Computed values

Q: What does r2SCAN give for Ag<sub>2</sub>SCl<sub>6</sub> in No. 12?
A: The effective mass of electrons is 0.83 m0.

Task: estimate the r2SCAN result for Pb2SnMgSe4 in Pm.
Answer: effective mass of electrons 0.46 m0

Q: What does LDA+U give for MgHg<sub>2</sub>Pb<sub>2</sub>S<sub>5</sub> in No. 44?
A: The effective mass of electrons is 1.15 m0.

Q: What does r2SCAN+rVV10 give for HgZn<sub>5</sub>S<sub>4</sub>Te<sub>2</sub> in No. 8?
A: The effective mass of electrons is 0.15 m0.

Task: estimate the mTASK result for In<sub>2</sub>Al<sub>2</sub>Sb<sub>3</sub>As in No. 115.
Answer: effective mass of electrons 0.10 m0

Q: What does WC give for Sr<sub>2</sub>Lu<sub>2</sub>Cu<sub>2</sub>SeS<sub>5</sub> in No. 8?
A: The effective mass of electrons is 0.57 m0.

Q: What does r2SCAN give for CsLaSe<sub>2</sub>O<sub>8</sub> in No. 164?
A: The effective mass of electrons is 0.76 m0.

Task: estimate the r2SCAN result for Mg<sub>3</sub>HgS<sub>4</sub> in No. 215.
Answer: effective mass of electrons 0.23 m0

Q: What does BLYP give for Rb2AsBr5 in I4mm?
A: The effective mass of electrons is 0.92 m0.

Task: estimate the optB88-vdW result for Cs<sub>2</sub>KRbAu<sub>2</sub>P<sub>2</sub> in No. 6.
Answer: effective mass of electrons 0.39 m0

Q: What does HSE06 give for MgIn<sub>2</sub>PbCl<sub>6</sub> in No. 146 (remark: doubtful)?
A: The effective mass of electrons is 0.61 m0.

Q: What does PBEsol give for BaSiSe<sub>3</sub> in No. 12 (remark: doubtful)?
A: The effective mass of electrons is 0.71 m0.

Task: estimate the r2SCAN result for Ba<sub>4</sub>S<sub>3</sub>Se in No. 221.
Answer: effective mass of electrons 0.44 m0

Task: estimate the HISS result for ZnCdSn<sub>2</sub>P<sub>2</sub>As<sub>2</sub> in No. 5.
Answer: effective mass of electrons 0.08 m0

Task: estimate the HISS result for Cu2Al2TeSeS2 in P1.
Answer: effective mass of electrons 0.27 m0

Task: estimate the LAK result for CsKPdCl4 in Pmmm (remark: doubtful).
Answer: effective mass of electrons 1.25 m0

Q: What does MGGAC give for CdHgBe<sub>4</sub>S<sub>6</sub> in No. 156?
A: The effective mass of electrons is 0.60 m0.

Q: What does PBEsol give for InAl<sub>2</sub>P<sub>2</sub>N in No. 44?
A: The effective mass of electrons is 0.16 m0.

Q: What does r2SCAN give for Ca<sub>2</sub>SnSe<sub>2</sub>S in No. 44?
A: The effective mass of electrons is 0.16 m0.

Q: What does HSE06 give for In<sub>2</sub>Al<sub>3</sub>As<sub>4</sub>Sb in No. 160?
A: The effective mass of electrons is 0.08 m0.

Task: estimate the r2SCAN+rVV10+SOC result for Ga<sub>2</sub>AlB<sub>2</sub>N<sub>5</sub> in No. 160.
Answer: effective mass of electrons 0.42 m0

Q: What does r2SCAN give for NaSr<sub>2</sub>AcTe<sub>4</sub> in No. 10?
A: The effective mass of electrons is 0.41 m0.

Q: What does r2SCAN give for CuInSiS<sub>4</sub> in No. 82?
A: The effective mass of electrons is 0.29 m0.

Task: estimate the HSEsol result for InAl<sub>7</sub>N<sub>5</sub>P<sub>3</sub> in No. 6.
Answer: effective mass of electrons 0.32 m0

Q: What does rMS-RPBEl give for Mg3BN3 in P4/mmm?
A: The effective mass of electrons is 0.26 m0.

Task: estimate the PBEsol result for HfSnSi<sub>2</sub>O<sub>8</sub> in No. 119.
Answer: effective mass of electrons 0.42 m0

Task: estimate the r2SCAN result for CaCuTeF in No. 129 (remark: doubtful).
Answer: effective mass of electrons 1.74 m0

Task: estimate the TASK result for Zn<sub>2</sub>Pb<sub>2</sub>SnS<sub>5</sub> in No. 160 (remark: doubtful).
Answer: effective mass of electrons 0.24 m0

Q: What does SG4 give for Cd4BeS4Se in R3m?
A: The effective mass of electrons is 0.13 m0.

Q: What does r2SCAN give for Fr<sub>6</sub>H<sub>2</sub>Br<sub>3</sub>Cl in No. 8?
A: The effective mass of electrons is 0.44 m0.

Task: estimate the r2SCAN result for Pb3STeSe in Cmcm.
Answer: effective mass of electrons 0.17 m0

Q: What does r2SCAN give for RbAsSe3 in Immm?
A: The effective mass of electrons is 0.53 m0.